Calculated properties

formula; space group; system; method; remark; result
Hf4 S1 Se9 Ti1; -; v_Hf× (site 1 of 4) in a sheet, 30-atom cell; r²SCAN; doubtful: the moment doesn't fit the electron count, so bands are partly filled on this k-mesh; "total spin moment per cell 0.667 Bohr magnetons; maximum local spin moment 0.457 Bohr magnetons"
Cs2ZnPo2; C2/c; Ba substituting for Cs, 1 in 12; DFT-LDA; doubtful; "total spin moment per cell 0.015 Bohr magnetons; maximum local spin moment 0.003 Bohr magnetons"
Al1 B2 Lu1 O6; R-3; Cd_Al, 1 in 4; r²SCAN; -; "total spin moment per cell 1 Bohr magnetons; maximum local spin moment 0.094 Bohr magnetons"
CaSnO3; R-3; Pt substituting for Ca, 1 in 6; MGGAC; -; "total spin moment per cell 2.013 Bohr magnetons; maximum local spin moment 1.474 Bohr magnetons"
niobium tungsten sulfide Nb₃WS₈; Cm; vanadium replacing niobium (site 2 of 3), 1 in 9; MS-PBEl; doubtful; total spin moment per cell 2.843 Bohr magnetons
platinum boride Pt₂B; P6₃/mmc; Co_Pt, 1 in 16; AM05; doubtful; total spin moment per cell 1.483 Bohr magnetons
TiTaNb2Co8; P-4m2; Sc substituting for Nb, 1 in 4; GGA-PBEsol; doubtful; total spin moment per cell 4.559 Bohr magnetons
tetragonal scheelite bismuth vanadate; I4₁/a; Co_Bi, 1 in 4; PBEsol+SOC; -; "total spin moment per cell 3.991 Bohr magnetons; maximum local spin moment 2.778 Bohr magnetons; max. abs. orbital moment on a single atom 0.109 Bohr magnetons"
cesium lithium copper bromide CsLiCu₂Br₄; I222; v_Cu×, 32-atom cell; HSE; doubtful; total spin moment per cell 1 Bohr magnetons
α-cristobalite GeO2; P41212; Fe substituting for Ge, 1 in 8; LDA+U; -; "total spin moment per cell 4.001 Bohr magnetons; maximum local spin moment 3.620 Bohr magnetons"
nickel tin fluoride NiSnF₆; R-3; In_Sn, 1 in 4; r²SCAN; -; "total spin moment per cell 9 Bohr magnetons; maximum local spin moment 1.941 Bohr magnetons"
strontium nickel zinc phosphide Sr₂NiZn₂P₃; P6₃/mmc; Cu_Zn, 1 in 12; r²SCAN; doubtful: two programs disagree under PBEsol; total spin moment per cell 2.112 Bohr magnetons
As2 Na1 O7 Sc1; C2; Sn_As, 10% Sn; r²SCAN; -; "total spin moment per cell 1 Bohr magnetons; maximum local spin moment 0.743 Bohr magnetons"
Sc5In3N8; P4mm; S substituting for N (site 8 of 8), 3.12% S; r²SCAN; doubtful; "total spin moment per cell 0.111 Bohr magnetons; maximum local spin moment 0.018 Bohr magnetons"
tetragonal strontium molybdate; -; As_Mo, 1 in 4; GGA-PBEsol; -; "total spin moment per cell 1 Bohr magnetons; maximum local spin moment 0.155 Bohr magnetons"
Cu2 Ge1 Hg1 S3 Se1; Cm; Ga_Hg, 1 in 4; HSEsol; doubtful; "total spin moment per cell 0.000 Bohr magnetons; maximum local spin moment 0.000 Bohr magnetons"
cubic rubidium nickel fluoride; -; Rbᵢ×, 30-atom cell; LDA+U; doubtful; "total spin moment per cell 0.000 Bohr magnetons; maximum local spin moment 1.695 Bohr magnetons"
Bi1 Br1 Ca4 Te2; I4/mmm; Sb_Te, 1 in 10; r²SCAN+D4; doubtful; "total spin moment per cell 0.246 Bohr magnetons; maximum local spin moment 0.044 Bohr magnetons"
S2 Se6 Sn3 Ti1; P3m1; Ti_Sn× (site 2 of 3), 36-atom cell; r²SCAN+D3(BJ); -; "total spin moment per cell 0.061 Bohr magnetons; maximum local spin moment 0.042 Bohr magnetons"
strontium ruthenium oxide SrRu₂O₆; P-31m; Ir_Ru, 1 in 6; M08-HX; -; "total spin moment per cell 1 Bohr magnetons; maximum local spin moment 2.365 Bohr magnetons"
lithium lanthanum iron oxide LiLa₂FeO₆; R-3; Mo_Fe, 1 in 4; MS0; not the ground state; "total spin moment per cell 8 Bohr magnetons; maximum local spin moment 2.320 Bohr magnetons"
radium zirconium tin oxide Ra₂ZrSnO₆; Fm-3m; Ra_Zr×, 40-atom cell; rev-vdW-DF2; doubtful; "total spin moment per cell 0.249 Bohr magnetons; maximum local spin moment 0.039 Bohr magnetons"
gallium aluminum nitride Ga₇AlN₈; P3m1; Mg_Ga (site 2 of 7), 14.3% Mg; rMGGAC; -; "total spin moment per cell 0.946 Bohr magnetons; maximum local spin moment 0.609 Bohr magnetons"
rock-salt PbTe; Fm-3m; Ta substituting for Pb, 1 in 16; PBEsol+SOC; doubtful: the moment doesn't fit the electron count, so bands are partly filled on this k-mesh; "total spin moment per cell 1.63 Bohr magnetons; maximum local spin moment 1.041 Bohr magnetons; max. abs. orbital moment on a single atom 0.490 Bohr magnetons"
C1 N1; Pnnm; Se_N, 1 in 32; DFT-LDA; -; "total spin moment per cell 1 Bohr magnetons; maximum local spin moment 0.608 Bohr magnetons"
2H delafossite copper aluminum oxide; -; Rh_Cu, 25% Rh; rSCAN; doubtful; "total spin moment per cell 0.314 Bohr magnetons; maximum local spin moment 0.240 Bohr magnetons"
Co1 O7 P2; C2; Cl_O (site 1 of 4), 1 in 21; LDA+U; -; "total spin moment per cell 14 Bohr magnetons; maximum local spin moment 3.161 Bohr magnetons"
barium tin oxide Ba₃Sn₂O₇; P2/m; Na_Ba (8-fold site), 1 in 6; HLE17; -; "total spin moment per cell 1 Bohr magnetons; maximum local spin moment 0.285 Bohr magnetons"
LaGe2TaO8; I-4; Sr substituting for La, 1 in 4; vdW-DF2; doubtful; "total spin moment per cell 0.402 Bohr magnetons; maximum local spin moment 0.016 Bohr magnetons"
W2Mo2S7Te; Pm; Bi substituting for Mo (next to 5 S and 1 Te), 1 in 4; rev-vdW-DF2; doubtful; "total spin moment per cell 0.000 Bohr magnetons; maximum local spin moment 0.000 Bohr magnetons"
fergusonite lanthanum niobate; C2/c; Cd_La, 1 in 4; r²SCAN+D3(BJ); -; "total spin moment per cell 1 Bohr magnetons; maximum local spin moment 0.121 Bohr magnetons"
Al7 As3 P4; C2; Sn_P (site 2 of 2), 1 in 8; PBEsol+D3; doubtful; "total spin moment per cell 0.018 Bohr magnetons; maximum local spin moment 0.005 Bohr magnetons"